Calculated properties

When Ra3Ge4Se in I4/mcm is calculated with HSE06 hybrid DFT, the calculated smallest direct band-gap energy E_g,dir is 1.18 eV and the calculated SOC-corrected band gap is 1.18 eV.
We ran r2SCAN meta-GGA on tetragonal TiThLaTlO6 in P4/nmm and found that its modulus of elasticity in shear is 27 GPa and its Young's modulus is 72 GPa.
We ran r2SCAN meta-GGA on Zr6ON in R32 and found that its formation energy is -1.28 eV per atom.
We ran r2SCAN meta-GGA on Y6Hf12Ga4N9 in C2/m and found that its mean atomic volume is 16.3 Å3/atom.
When rhombohedral NbTaNa2O6 in R3 is calculated with r2SCAN meta-GGA, the mass density is 5.39 g/cc, the decomposition energy (negative if stable) is 16 meV atom⁻¹ and the atomization energy per atom is 6.16 eV per atom.
We ran r2SCAN meta-GGA on cubic Zn4VZr in F-43m and found that its maximum local moment m_max is 2.53 Bohr magnetons, its saturation magnetisation μ_0M_s is 0.36 T, its magnitude of the spin polarisation of the Fermi-level density of states is 33 % and its energy change from FM to the most stable non-FM ordering is 27 meV per magnetic atom.
We ran r2SCAN meta-GGA on monoclinic ZrSc5C4(401) surface in C2/m and found that its specific surface energy is 1.47 J m-2.
We ran r2SCAN meta-GGA on rhombohedral Zn3Li4S5(11-23) surface in R3m and found that its specific surface energy is 0.59 J m-2.
When tetragonal TlReTi2 in P4/nmm is calculated with r2SCAN+rVV10, the mean atomic volume is 18.2 Å3/atom.
We ran r2SCAN+U on trigonal MnCaTeO6 in P312 and found that its compression modulus is 116 GPa.
When rhombohedral TiHfCN in R3m is calculated with DFT (PBEsol), the total magnetic moment per atom is 0.00 μB/atom.
We ran r2SCAN+rVV10 on molybdomenite (lead(II) selenite) and found that its compression modulus is 56 GPa.
When hexagonal V3CoN4(10-18) surface in P6_3/mmc is calculated with r2SCAN meta-GGA, the specific surface energy is 2.62 J m-2.
We ran r2SCAN meta-GGA on hexagonal GaRuThH2 in P6_3/mmc and found that its total magnetic moment per atom is 0.00 μB/atom.
When rhombohedral Pb2Ta2Hf2C3 in R-3m is calculated with r2SCAN meta-GGA, the total magnetic moment per atom is 0.00 μB/atom.
We ran r2SCAN meta-GGA on orthorhombic Mo2Hf2SiO12 in Pbcn and found that its modulus of elasticity in shear is 31 GPa and its Young's modulus is 75 GPa.
When tetragonal ScCsO2 in P4/nmm is calculated with r2SCAN+rVV10, the compression modulus is 56 GPa.
We ran HSE06+D3 on BS in R3m and found that its calculated smallest direct band-gap energy E_g,dir is 4.15 eV, its mass density is 2.71 g/cc and its decomposition energy (negative if stable) is 7 meV atom⁻¹.
When the (10-11) surface of ThRu2P2 in P3221 is calculated with r2SCAN meta-GGA, the workfunction is 4.38 eV.
When orthorhombic BiRh2Sb(101) surface in Pmn2_1 is calculated with r2SCAN meta-GGA, the r²SCAN adsorption energy E_ads of molecularly adsorbed H2 is -0.18 eV.
When the neutral V_N defect in monoclinic Zr7Hf2Mg3Li12N18 in Cm is calculated with r2SCAN meta-GGA, the ΔM_tot per vacancy is 0.00 Bohr magnetons.
We ran r2SCAN meta-GGA on monoclinic SnSc2Sm2SiO in C2/m and found that its modulus of elasticity in shear is 55 GPa and its Young's modulus is 138 GPa.
When monoclinic HfMgGd2O6 in P2_1/c is calculated with r2SCAN, with HSE06's ε∞, the static dielectric constant ε_0 is 22.2.
We ran r2SCAN+rVV10, for its lowest face on Ba5La3Sb6 in P21 and found that its surface energy is 0.70 J m-2 and its electron work function is 2.27 eV.
We ran r2SCAN meta-GGA on the (101) surface of TaNb in P4/nmm and found that its workfunction is 3.97 eV.
We ran r2SCAN meta-GGA on monoclinic Co12K3Ge2As34 in C2/m and found that its mean atomic volume is 16.8 Å3/atom.
When hexagonal gallium monoselenide in P-62c is calculated with r2SCAN+rVV10, the mass density is 4.87 g/cc, the decomposition energy (negative if stable) is 9 meV atom⁻¹ and the atomization energy per atom is 3.53 eV per atom. In the lab, GaSe (hexagonal) shows a density of 5.03 g/cm³ (300 K).
We ran r2SCAN meta-GGA on rhombohedral Be4Pd5P in R-3m and found that its formation energy is -0.42 eV per atom.
We ran r2SCAN meta-GGA on hexagonal Al3MnNb2 in P6_3/mmc and found that its maximum local moment m_max is 3.18 Bohr magnetons, its saturation magnetisation μ_0M_s is 0.00 T, its magnitude of the spin polarisation of the Fermi-level density of states is 0.00 % and its energy change from FM to the most stable non-FM ordering is -131 meV per magnetic atom.
We ran r2SCAN meta-GGA on Nb4Sn2C3 in P-3m1 and found that its mean atomic volume is 15.8 Å3/atom.
When tetragonal Al4GaZn8Ag3Te16 in P-4m2 is calculated with HSEsol, the formation energy is -0.47 eV per atom.
When Tl3In5S8 in Cc is calculated with r2SCAN meta-GGA, the formation energy is -0.67 eV per atom.